DFT results

* bare α-Al2O3(0001), surface Al atom (bonded to 3 O, and to C of the adsorbate; 0.5 Å above the adsorbate-free surface's top heavy atom) beside intact adsorbed C2H2, coverage 0.73 per nm²: PBEsol ΔSCF on r²SCAN+rVV10 geometries (remark: its calibration, in a metal, may not carry over) Al 2p3/2 binding energy (referenced to the vacuum level of the adsorbate-free surface, calibrated to one measured line) 78.05 eV
* bare (111)-oriented aluminum surface, surface Al atom (bonded to 9 Al, and to B of the adsorbate; level with the adsorbate-free surface's top heavy atom; one of 2 alike) beside the adsorbed product of the step BCl3 → BCl2* + Cl*, coverage 0.91 per nm²: r²SCAN ΔSCF on r²SCAN+rVV10 geometries (remark: its lab check passed, but had no case like this; the product may have lower forms) Al 2p3/2 binding energy (referenced to the Fermi level, calibrated to one measured line) 72.39 eV, Al 2p3/2 binding energy shift relative to the substrate peak -0.26 eV, initial-state contribution to the substrate-referenced aluminum 2p3/2 binding-energy shift -0.30 eV, relaxation contribution to the Al 2p3/2 chemical shift with respect to the substrate peak 0.04 eV